| Compound | Space group | Case | expt. | Functional | Remark | Result |
|---|---|---|---|---|---|---|
| Mo1 Te4 W1 | Pmmn, no. 59 | two-dimensional structure, layer count 2 | - | HSE06@PBE | - | conduction band minimum below the vacuum level 3.40 eV |
| Ga1 In1 Sb2 | P3m1, no. 156 | (11-20) surface, 4.5 Å slab | - | HSEsol | - | VBM depth below vacuum 5.52 eV |
| H-phase Ti<sub>2</sub>AlN | - | Al<sub>Ti</sub><sup>0</sup>, supercell of 32 atoms | - | PBEsol | - | average outward relaxation of the first-neighbor shell around the defect -0.031 Å; largest atomic shift in the host crystal 0.031 Å |
| Mo1 P3 Ta1 W1 | Cm, no. 8 | C<sub>P</sub> (next to 1 Mo, 3 Ta and 2 W), with 16.7% carbon | - | PBE | - | electronic DOS in a window of about ±0.4 eV centered on the Fermi energy 0.375 states/eV per atom |
| cubic diamond (carbon) | - | (111) surface, hydrogen-terminated film, 14.4 Å thick | bulk C (diamond, Fd-3m): band gap = 5.5 eV (bulk) | HSE06@PBE | - | computed VBM–CBM gap 3.32 eV |
| Pt2 S1 Se2 Te1 | P3m1, no. 156 | V<sub>Pt</sub><sup>0</sup> (next to 3 S and 3 Te), supercell of 24 atoms | - | r2SCAN+D3(BJ) | - | average outward relaxation of the first-neighbor shell around the defect 0.112 Å; largest atomic shift in the host crystal 0.216 Å |
| As3 Cs6 In1 | P2<sub>1</sub>/m, no. 11 | (010) surface, 12.9 Å slab | - | r²SCAN | - | specific surface energy 0.21 J/m^2 |
| Cd1 O2 Zn1 | P3m1, no. 156 | (11-20) surface, 10.1 Å slab | - | PBEsol0 | - | computed VBM–CBM gap 2.71 eV |
| Cl1 I1 Ni1 O8 | R3, no. 146 | two-dimensional structure, number of layers: 1 | - | LDA | doubtful | electron band mass 4.87 mₑ |
| Mo1 Ni1 | - | (001) slab, thickness ≈ 11 Å, indexed as {001} in the underlying tetragonal cell, W substituted for the outermost Mo | - | PBEsol | - | total magnetic moment per atom 0.00 μB per atom |
| C15 HfNi<sub>2</sub> | - | Pt<sub>Ni</sub>, substitution level 1/16 | - | SevenNet-l3i5 (machine-learned potential) | - | substitutional energy -0.69 eV |
| Al2 Co1 Ni4 Si3 | Amm2, no. 38 | - | - | WC | - | electronic DOS in a window of about ±0.4 eV centered on the Fermi energy 0.390 states/eV per atom |
| Al1 Ga1 In1 P3 | Imm2, no. 44 | - | - | LDA | - | computed VBM–CBM gap 1.36 eV |
| Al1 Ga1 N2 | Cm, no. 8 | Ge<sub>Ga</sub> (site 3 of 3), substitution level 1/9 | - | PBE | - | cell length a 11.71 Å; cell length b 3.183 Å; unit-cell edge length c 7.551 Å; mean distance between the dopant and its 4 nearest neighbours 1.950 Å; change in average atomic volume 1.127 % |
| cubic SrF2 | Fm-3m | (110) surface, 6.1 Å film | SrF2 (fluorite, Fm-3m): surface energy = 0.26 J/m² (controlled cleavage) | PBEsol | - | specific surface energy 0.60 J/m^2 |
| Mo1 Se3 Te3 W2 | Cm, no. 8 | - | - | r2SCAN+D3(BJ) | - | V/N 22.8 A^3/atom |